Relaxed structures from a DFT study of one H2 molecule in amorphous SnO2

They can include metastable forms, forms that only their symmetry keeps from distorting, and reference structures, such as a clean host or a free molecule. Many lattices were held, and may come from another functional. Learned potentials proposed many of the starting structures, and made any amorphous part.

A cell of the film with one added H2 (2 H, 70 O and 35 Sn atoms), relaxed in r2SCAN+rVV10:
107
Lattice="10.9982 0.0395 -0.393 0.0413 11.0109 -0.1731 -0.3958 -0.1742 11.2457" pbc="T T T"
Sn 7.716 5.025 -0.222
Sn 5.094 8.843 -0.176
O 4.225 10.72 -0.161
Sn 1.063 2.13 0.129
O 2.039 6.362 0.103
O 8.103 6.834 0.457
Sn 7.617 1.907 0.736
O 3.452 4.24 0.75
O 9.654 8.78 0.713
O 1.911 8.909 0.87
O 7.694 10.97 0.908
O 5.663 2.221 1.028
O 5.013 7.016 1.046
O 1.203 0.373 1.097
H 9.868 2.306 1.095
H 9.914 1.578 1.326
Sn 1.041 5.089 1.265
O 7.787 3.998 1.544
Sn 3.117 10.794 1.534
O 10.314 5.524 1.66
O 4.666 9.423 1.795
O 1.107 3.071 1.869
Sn 0.322 9.59 1.944
Sn 9.344 7.244 2.095
O 10.024 0.03 2.587
O 3.673 1.491 2.656
Sn 7.97 10.605 2.827
O 7.695 1.881 2.909
Sn 4.438 7.769 2.851
O 2.088 5.084 2.985
O 7.829 8.556 2.976
O 1.991 10.183 3.089
O -0.065 8.142 3.315
Sn 5.582 2.091 3.357
Sn 2.404 3.063 3.439
Sn 8.395 3.97 3.481
O 8.409 6.028 3.488
O 2.586 7.558 3.491
O 6.032 0.018 3.632
O 10.178 3.024 3.73
O 4.24 3.691 3.852
O 5.647 6.592 3.894
Sn 10.521 0.994 4.277
O 6.584 3.73 4.275
O 1.548 1.562 4.407
O 4.33 9.004 4.511
Sn 1.841 6.118 4.677
Sn 7.423 7.375 4.672
Sn 2.291 9.303 4.843
O 8.768 0.017 4.891
Sn 5.243 4.989 5.13
O 1.801 4.007 5.314
Sn 5.341 10.537 5.319
O 5.157 1.582 5.369
O -0.007 5.861 5.431
O 9.141 8.019 5.47
O 0.747 10.536 5.455
O 8.828 4.141 5.628
O 6.833 9.153 5.611
O 3.494 5.847 5.888
O 1.597 7.797 5.934
Sn -0.183 3.873 6.002
O 6.792 6.011 6.123
O 3.349 10.656 6.092
Sn 1.853 1.088 6.41
Sn 8.658 9.796 6.379
O -0.068 1.912 6.468
Sn -0.167 7.363 6.867
O 4.994 4.128 6.967
O 10.563 9.312 7.007
O 3.186 2.378 7.116
O 6.149 0.215 7.29
Sn 5.31 2.148 7.321
Sn 2.929 4.382 7.313
Sn 7.966 4.875 7.372
O 9.588 6.154 7.464
O 9.148 0.387 7.722
O 0.923 4.307 7.704
O 7.131 2.931 7.756
O 7.954 8.951 8.226
O 1.474 0.699 8.344
O 9.49 3.714 8.268
O 0.975 6.83 8.591
O 4.597 9.714 8.833
Sn 8.588 1.993 8.859
Sn 6.518 10.186 8.89
Sn -0.079 10.544 8.892
O 4.639 1.619 9.226
Sn -0.175 5.147 9.224
O 7.606 5.767 9.209
O 3.204 4.435 9.298
Sn 3.116 0.055 9.407
O 1.7 9.647 9.445
O 10.295 9.082 9.715
O 10.292 1.204 9.808
O 7.289 0.777 9.897
O 3.433 7.514 10.031
Sn 8.584 7.844 10.115
O 10.189 6.537 10.22
Sn 1.101 7.912 10.325
O 6.576 8.752 10.392
O 8.102 3.008 10.586
O 2.477 1.651 10.653
O 5.38 4.524 10.665
Sn 4.118 2.863 10.795
O 0.27 3.876 10.771
Sn 3.59 5.694 10.907

A cell of the film with one added H2 (2 H, 70 O and 35 Sn atoms), relaxed in r2SCAN+rVV10:
107
Lattice="10.9982 0.0395 -0.393 0.0413 11.0109 -0.1731 -0.3958 -0.1742 11.2457" pbc="T T T"
Sn 7.76 5.022 -0.168
Sn 5.077 8.86 -0.134
O 4.196 10.72 -0.138
Sn 1.067 2.168 0.176
O 2.016 6.367 0.181
O 7.949 6.906 0.424
O 9.557 8.843 0.701
Sn 7.635 1.918 0.792
O 3.525 4.215 0.842
O 1.98 8.959 0.858
O 7.73 10.984 0.945
O 1.196 0.388 1.122
O 5.664 2.146 1.088
O 4.997 7.051 1.093
Sn 0.787 5.207 1.276
O 9.923 5.334 1.457
O 7.568 4.028 1.597
Sn 3.095 10.813 1.578
O 4.686 9.475 1.84
O 0.983 3.121 1.892
Sn 0.316 9.531 1.878
Sn 9.209 7.206 2.006
O 10.115 10.964 2.466
O 3.641 1.522 2.685
O 0.104 7.688 2.83
O 7.781 1.909 2.926
Sn 4.458 7.826 2.897
Sn 8.015 10.648 2.866
O 1.902 5.157 2.956
O 7.898 8.586 3.043
O 1.931 10.136 3.118
Sn 5.554 2.139 3.358
Sn 2.352 3.149 3.402
Sn 8.384 3.99 3.469
O 8.394 6.055 3.518
O 2.645 7.594 3.58
O 6.072 0.096 3.668
O 10.185 3.078 3.737
O 4.198 3.768 3.836
O 5.649 6.639 3.941
H 10.62 8.702 3.959
Sn 10.569 1.043 4.262
O 6.567 3.742 4.286
O 1.573 1.618 4.415
H 10.584 9.281 4.43
O 4.358 9.098 4.538
Sn 1.819 6.163 4.688
Sn 7.417 7.396 4.727
O 8.811 0.053 4.931
Sn 2.348 9.379 4.922
Sn 5.229 5.011 5.152
O 1.779 4.073 5.292
O 5.156 1.657 5.404
Sn 5.37 10.621 5.358
O -0.031 5.929 5.464
O 0.819 10.634 5.53
O 8.817 4.175 5.647
O 9.06 7.992 5.649
O 6.834 9.211 5.637
O 3.482 5.887 5.917
O 1.579 7.852 5.947
Sn -0.19 3.926 6.004
O 6.782 6.021 6.156
O 3.388 10.745 6.151
Sn 8.641 9.846 6.433
Sn 1.869 1.187 6.454
O -0.065 1.97 6.468
Sn -0.166 7.393 6.932
O 5.006 4.183 7.007
O 10.565 9.361 7.014
O 3.193 2.467 7.161
O 6.188 0.28 7.327
Sn 5.316 2.206 7.367
Sn 2.94 4.466 7.374
Sn 7.971 4.893 7.404
O 9.598 6.171 7.529
O 0.927 4.351 7.705
O 9.152 0.418 7.783
O 7.129 2.975 7.855
O 9.5 3.722 8.299
O 7.955 9.01 8.298
O 1.467 0.764 8.388
O 0.988 6.837 8.624
O 4.58 9.758 8.823
Sn 8.607 2.021 8.932
Sn 6.492 10.245 8.943
Sn -0.063 10.562 8.927
O 7.624 5.769 9.247
O 4.635 1.645 9.258
Sn -0.163 5.152 9.255
Sn 3.112 0.096 9.432
O 3.177 4.49 9.356
O 1.724 9.656 9.405
O 10.355 9.038 9.725
O 7.256 0.848 9.949
O 10.298 1.202 9.872
O 3.416 7.505 10.087
Sn 8.579 7.857 10.099
O 10.163 6.497 10.297
Sn 1.206 7.922 10.33
O 6.537 8.809 10.419
O 2.486 1.676 10.706
O 8.252 3.001 10.735
O 5.411 4.505 10.669
O 0.31 3.907 10.785
Sn 4.154 2.857 10.863
Sn 3.575 5.676 11.002

A cell of the film with one added H2 (2 H, 70 O and 35 Sn atoms), relaxed in r2SCAN+rVV10:
107
Lattice="10.9982 0.0395 -0.393 0.0413 11.0109 -0.1731 -0.3958 -0.1742 11.2457" pbc="T T T"
Sn 7.74 4.972 -0.221
Sn 5.121 8.863 -0.246
O 4.216 10.732 -0.179
Sn 1.048 2.108 0.091
O 2.045 6.323 0.116
O 8.063 6.803 0.428
O 9.636 8.738 0.678
Sn 7.631 1.88 0.774
O 3.489 4.192 0.759
O 1.93 8.894 0.853
O 7.733 10.947 0.931
O 1.171 0.334 1.026
O 5.044 6.998 1.013
O 5.668 2.161 1.073
Sn 0.916 5.088 1.204
Sn 3.097 10.773 1.497
O 7.671 3.984 1.552
O 10.189 5.464 1.613
O 4.678 9.421 1.745
O 1.016 3.053 1.826
Sn 0.303 9.558 1.892
Sn 9.3 7.229 2.07
O 10.032 0.013 2.553
O 3.644 1.486 2.609
Sn 4.462 7.773 2.801
O 7.744 1.871 2.921
O 2.02 5.102 2.891
Sn 8.001 10.601 2.852
O 7.823 8.549 2.979
O 1.96 10.18 3.054
O -0.059 8.083 3.25
Sn 5.557 2.084 3.328
Sn 2.387 3.09 3.348
Sn 8.375 3.952 3.455
O 8.38 6.01 3.471
O 2.613 7.56 3.458
O 6.054 0.03 3.63
O 10.187 3.05 3.655
O 4.223 3.709 3.79
O 5.635 6.591 3.882
Sn 10.565 1.032 4.178
O 6.568 3.7 4.268
O 1.581 1.574 4.352
O 4.338 9.023 4.458
Sn 1.846 6.122 4.612
Sn 7.409 7.353 4.662
Sn 2.304 9.3 4.801
O 8.826 0.003 4.916
Sn 5.23 4.976 5.099
O 1.802 4.046 5.219
O 5.122 1.589 5.346
O -0.022 5.894 5.348
Sn 5.335 10.543 5.305
O 9.138 7.99 5.447
O 0.766 10.554 5.412
O 8.829 4.111 5.591
O 6.817 9.139 5.606
Sn -0.171 3.931 5.904
O 3.492 5.86 5.858
O 1.586 7.801 5.893
O 6.793 5.982 6.099
O 3.35 10.648 6.065
Sn 1.892 1.112 6.364
O -0.001 2.003 6.361
Sn 8.627 9.727 6.386
H 10.678 0.035 6.653
Sn -0.162 7.323 6.842
H 10.357 0.658 6.943
O 5 4.138 6.948
O 3.174 2.428 7.082
O 10.519 9.239 7.054
O 6.043 0.202 7.299
Sn 5.282 2.151 7.305
Sn 2.939 4.43 7.311
Sn 7.959 4.829 7.342
O 9.589 6.1 7.418
O 0.921 4.335 7.625
O 7.104 2.913 7.783
O 8.704 0.147 8.011
O 9.479 3.65 8.238
O 7.906 8.74 8.224
O 1.534 0.638 8.297
O 0.967 6.8 8.574
Sn 8.532 1.982 8.921
O 4.689 9.692 8.902
Sn 6.64 10.195 8.881
Sn -0.036 10.457 8.937
O 4.596 1.63 9.199
Sn -0.181 5.101 9.178
O 7.617 5.683 9.196
O 3.182 4.47 9.286
Sn 3.161 0.037 9.371
O 1.753 9.599 9.416
O 10.319 1.176 9.693
O 10.346 8.996 9.731
O 7.13 0.883 9.984
O 3.426 7.484 10.039
Sn 8.574 7.767 10.082
O 10.167 6.431 10.216
Sn 1.183 7.86 10.31
O 6.636 8.785 10.429
O 2.464 1.632 10.631
O 5.405 4.439 10.632
O 8.303 2.965 10.716
O 0.304 3.844 10.708
Sn 4.132 2.8 10.827
Sn 3.607 5.652 10.922
